- clean W(110) vs. a-Si$_3$N$_4$ bearing 4.3 NH$_2$/nm² and 4.3 NH/nm², initial uptake of bis(cyclopentadienyl)dimethylhafnium after the inhibitor trimethoxy(propyl)silane (100 Pa; a layer with a one-molecule gap in each cell wherever it stays), precursor partial pressure 10 Pa: transition-state theory on r2SCAN+rVV10 (no better than guessing on published processes) (remark: this method missed its lab check on sticking probabilities; first steps on ideal surfaces, not a film's selectivity; one patch of a glass that a learned potential made; the slab has a lower form; this approach missed its lab check on selectivity) log10 of the uptake rate ratio of W(110) to Si$_3$N$_4$ at 150 °C 8.1